compound & symmetry & case & theory & result \\
\hline
Co & P63/mmc & free-standing 1.19 nm thick (0001) film, 6 atomic layers, with 9.6 F atoms/nm² adsorbed in an ordered layer on the top face & DFT-PBEsol & DOS at EF per conductor atom 0.869 states/(eV atom) \\
titanium disilicide & No. 63 & freestanding 1.82-nm-thick (110)-oriented thin film, 32 atomic layers, both faces Si-terminated and cut 0.40 Å above the next Si layer & RPBE on rescaled r2SCAN geometries & g(EF), electronic density of states per atom at the Fermi level 0.340 states/(eV atom) \\